First-principles data

We ran transition-state theory on rev-vdW-DF2//r²SCAN+rVV10 on the reaction [C2H3O2]* + HfCl4 → Cl* + [C2H3O2]HfCl3* at a full inhibitor layer of acetic acid (bound by AcOH + OH* → C2H3O2* + H2O; 6.7 per nm²), less one molecule per cell, on amorphous HfO2 with 6.7×10¹⁴ OH/cm² (at a gas pressure of 10 Pa, in a 1.19 nm² simulation cell) (remark: not checked against measurements; an unconfirmed saddle; one patch of a glass that a learned potential made; with estimated vibrations) and found that its Arrhenius activation energy of the reaction from the adsorbed state at 250 °C is 1.37 eV, its log10(k/s⁻¹) from the adsorbed state at 250 °C is -0.1 and its log10 of the forward rate per site in s⁻¹ at 250 °C, ignoring the reverse reaction is -1.0.
When the reaction [C4H10O3P]H* + HfCp(NMe2)3 → [C4H10O3P]Hf(C5H5)(NMe2)2* + HNMe2 (HfCp(NMe2)3 = (cyclopentadienyl)tris(dimethylamido)hafnium) at a full inhibitor layer of butylphosphonic acid (bound by BuPO3H2 → PC4H10O3* + ½ H2; 5.7 per nm²) on bare (0001) face of ruthenium (at a gas pressure of 10 Pa, in a 1.57 nm² simulation cell) is calculated with transition-state theory on optB88-vdW//r²SCAN+rVV10 (remark: not checked against measurements; from a constrained structure, not a true saddle; its electronic state is in doubt; the reference layer relaxed to a lower form; with estimated vibrations), the Arrhenius activation energy of the reaction from the adsorbed state at 250 °C is 6.13 eV, the log10(k/s⁻¹) from the adsorbed state at 250 °C is -50.7 and the log10 γ (γ = reaction probability per collision) at 250 °C is -61.4.
When the reaction O-H* + Hf(OiPr)4 → O-Hf(OiPr)3* + iPrOH (Hf(OiPr)4 = tetraisopropoxohafnium) on OH- and NH-terminated β-Si3N4(0001) (6.0 OH/nm², 6.0 NH/nm²) (at a gas pressure of 10 Pa, in a 1.50 nm² simulation cell) is calculated with transition-state theory on rev-vdW-DF2//r²SCAN+rVV10 (remark: this method missed its lab check on sticking probabilities; the slab has a lower form), the Arrhenius activation energy of the reaction from the adsorbed state at 250 °C is 0.30 eV, the log10(k/s⁻¹) from the adsorbed state at 250 °C is 9.8, the common logarithm of the rate coefficient for the reverse process (per second) at 250 °C is 10.8 and the log10 γ (γ = reaction probability per collision) at 250 °C is 0.0.
We ran transition-state theory on rev-vdW-DF2//r²SCAN+rVV10 on the reaction MoO2Br* + H2 → MoHO2* + HBr on surface-methylated a-SiO2 mimicking SiOCH (per nm²: 2.8 Si-CH3, 1.4 OH) with O-MoO2Br* grafted by reaction of MoO2Br2 at O-H* (byproduct HBr) (at a gas pressure of 10 Pa, in a 1.45 nm² simulation cell) (remark: not checked against measurements; one patch of a glass that a learned potential made; the slab may have a lower form) and found that its Arrhenius activation energy of the reaction from the adsorbed state at 250 °C is 1.43 eV, its log10(k/s⁻¹) from the adsorbed state at 250 °C is -4.0, its common logarithm of the rate coefficient for the reverse process (per second) at 250 °C is 9.5, its Arrhenius activation energy for desorption of the gaseous product at 250 °C is 0.23 eV, its log10 k in s⁻¹ for the product desorption step at 250 °C is 12.3 and its log10 γ (γ = reaction probability per collision) at 250 °C is -16.6.
When the reaction O-H* + HfCp(OMe)3 → O-Hf(C5H5)(OMe)2* + MeOH (HfCp(OMe)3 = (cyclopentadienyl)trimethoxohafnium) on amorphous TiO2 with 4.1×10¹⁴ OH/cm² (at a gas pressure of 10 Pa, in a 1.46 nm² simulation cell) is calculated with transition-state theory on ωB97M-V//r²SCAN+rVV10 (remark: r2SCAN+rVV10 missed its lab check on sticking probabilities; one patch of a glass that a learned potential made; with estimated vibrations), the Arrhenius activation energy of the reaction from the adsorbed state at 250 °C is 0.36 eV, the log10(k/s⁻¹) from the adsorbed state at 250 °C is 9.3, the common logarithm of the rate coefficient for the reverse process (per second) at 250 °C is 7.3 and the log10 γ (γ = reaction probability per collision) at 250 °C is 0.0.
When the reaction [C3H4F3S]* + MoCl5 → Cl* + [C3H4F3S]MoCl4 at a full inhibitor layer of CF3C2H4SH (bound by CF3C2H4SH + OH* → C3H4SF3* + H2O; 2.7 per nm²), less one molecule per cell, on amorphous Al2O3 with 7.2×10¹⁴ OH/cm² (at a gas pressure of 10 Pa, in a 1.11 nm² simulation cell) is calculated with transition-state theory on rev-vdW-DF2//r²SCAN+rVV10 (remark: not checked against measurements; from a constrained structure, not a true saddle; one patch of a glass that a learned potential made; the products lie above the transition state; the slab has a lower form; with estimated vibrations), the Arrhenius activation energy of the reaction from the adsorbed state at 400 °C is 0.59 eV, the log10(k/s⁻¹) from the adsorbed state at 400 °C is 8.8 and the log10 γ (γ = reaction probability per collision) at 400 °C is 0.0.
When the reaction Si-H* + PCl3 → Si-Cl* + PHCl2 on H/Si(110) (1 H on each first-layer Si) (at a gas pressure of 10 Pa, in a 1.25 nm² simulation cell) is calculated with transition-state theory on rev-vdW-DF2//r²SCAN+rVV10 (remark: this method missed its lab check on sticking probabilities), the Arrhenius activation energy of the reaction from the adsorbed state at 250 °C is 1.76 eV, the log10(k/s⁻¹) from the adsorbed state at 250 °C is -4.8, the common logarithm of the rate coefficient for the reverse process (per second) at 250 °C is -9.6 and the log10 γ (γ = reaction probability per collision) at 250 °C is -18.8.
When the reaction HfCl4 → HfCl3* + Cl* at a full inhibitor layer of tris(dimethylamino)(methyl)silane (bound by SiMe(NMe2)3 → SiC5H15N2* + C2H6N*; 1.3 per nm²) on bare W(110) (1.48 nm² cell, gas at 10 Pa) is calculated with transition-state theory on r²SCAN+rVV10 (remark: not checked against measurements; a higher saddle may lie on the way; from a constrained structure, not a true saddle; the inhibitors move aside, over an unknown barrier; the top may be a constrained point on the way into the layer; with estimated vibrations), the Arrhenius activation energy of the reaction from the adsorbed state at 250 °C is 0.59 eV, the log10(ν / s⁻¹) of the reaction out of the adsorbed state at 250 °C is 11.3, the log10(k/s⁻¹) from the adsorbed state at 250 °C is 5.6 and the log10 γ (γ = reaction probability per collision) at 250 °C is -7.4.
When the reaction MoCl5 → MoCl4* + Cl* at a full inhibitor layer of hexanethiol (bound by HexSH → C6H13S* + ½ H2; 5.6 per nm²), less one molecule per cell, on TiN(100) (clean surface) (at a gas pressure of 10 Pa, in a 1.78 nm² simulation cell) is calculated with transition-state theory on optB88-vdW//r²SCAN+rVV10 (remark: not checked against measurements; from a constrained structure, not a true saddle; the adsorbed precursor is ionized, so this holds only at about one per cell; the inhibitors move aside, over an unknown barrier; the top may be a constrained point on the way into the layer; with estimated vibrations), the Arrhenius activation energy of the reaction from the adsorbed state at 400 °C is 0.61 eV and the log10(k/s⁻¹) from the adsorbed state at 400 °C is 7.6.
We ran transition-state theory on rev-vdW-DF2//r²SCAN+rVV10 on the reaction Mo(PhEt)2 → Mo(PhEt)* + PhEt (Mo(PhEt)2 = bis(ethylbenzene)molybdenum) on hydroxylated m-ZrO2(-111), bridging OH coverage 4.5 nm⁻² (at a gas pressure of 10 Pa, in a 1.33 nm² simulation cell) (remark: this method missed its lab check on sticking probabilities; a higher saddle may lie on the way; a lower path may exist; an upper limit) and found that its Arrhenius activation energy of the reaction from the adsorbed state at 250 °C is 1.82 eV, its log10(k/s⁻¹) from the adsorbed state at 250 °C is -3.9 and its log10 γ (γ = reaction probability per collision) at 250 °C is -14.8.
When the reaction Hf(NMe2)4 → C8H23HfN4* + H* (by C-H scission; Hf(NMe2)4 = tetrakis(dimethylamido)hafnium) at a full inhibitor layer of hexanethiol (bound by HexSH → C6H13S* + ½ H2; 6.1 per nm²), less one molecule per cell, on bare (111) face of copper (at a gas pressure of 10 Pa, in a 1.48 nm² simulation cell) is calculated with transition-state theory on rev-vdW-DF2//r²SCAN+rVV10 (remark: not checked against measurements; a structure isn't fully relaxed; a surface atom is drawn up, over an unknown barrier; from a constrained structure, not a true saddle; includes a rearrangement of the surface; the inhibitors move aside, over an unknown barrier; with estimated vibrations), the Arrhenius activation energy of the reaction from the adsorbed state at 250 °C is 3.13 eV, the log10(k/s⁻¹) from the adsorbed state at 250 °C is -20.3 and the log10 γ (γ = reaction probability per collision) at 250 °C is -35.5.
We ran transition-state theory on optB88-vdW//r²SCAN+rVV10 on the reaction O-H* + MoO2Br2 → O-MoO2Br* + HBr on amorphous MoO3 with 4.1 OH per nm² (a model of molybdenum's native oxide) (1.46 nm² cell, gas at 10 Pa) (remark: r2SCAN+rVV10 missed its lab check on sticking probabilities; an upper limit; from a constrained structure, not a true saddle; one patch of a glass that a learned potential made; with estimated vibrations) and found that its Arrhenius activation energy of the reaction from the adsorbed state at 250 °C is 0.95 eV, its log10(k/s⁻¹) from the adsorbed state at 250 °C is 3.6 and its log10 γ (γ = reaction probability per collision) at 250 °C is -5.6.
We ran transition-state theory on r²SCAN+rVV10 on the reaction HfCl4 → HfCl3* + Cl* at a full inhibitor layer of acetylacetone (enol) (bound by Hacac → C5H7O2* + H*; 2.6 per nm²), less one molecule per cell, on clean (001) surface of C54-TiSi2 (at a gas pressure of 10 Pa, in a 1.57 nm² simulation cell) (remark: not checked against measurements; from a constrained structure, not a true saddle; the slab has a lower form; with estimated vibrations) and found that its Arrhenius activation energy of the reaction from the adsorbed state at 250 °C is 0.39 eV, its log10(ν / s⁻¹) of the reaction out of the adsorbed state at 250 °C is 13.1, its log10(k/s⁻¹) from the adsorbed state at 250 °C is 9.4, its common logarithm of the rate coefficient for the reverse process (per second) at 250 °C is 11.9 and its log10 of the forward rate per site in s⁻¹ at 250 °C, ignoring the reverse reaction is 4.1.
When the reaction O-H* + RuCp2 → O-Ru(C5H5)* + CpH (RuCp2 = bis(cyclopentadienyl)ruthenium) on amorphous Ta2O5 with 4.7 OH per nm² (1.27 nm² cell, gas at 10 Pa) is calculated with transition-state theory on HSE06-D3(BJ)//r²SCAN+rVV10 (remark: r2SCAN+rVV10 missed its lab check on sticking probabilities; one patch of a glass that a learned potential made; the slab has a lower form), the Arrhenius activation energy of the reaction from the adsorbed state at 250 °C is 1.53 eV, the log10(k/s⁻¹) from the adsorbed state at 250 °C is -2.7, the common logarithm of the rate coefficient for the reverse process (per second) at 250 °C is 9.8 and the log10 γ (γ = reaction probability per collision) at 250 °C is -11.0.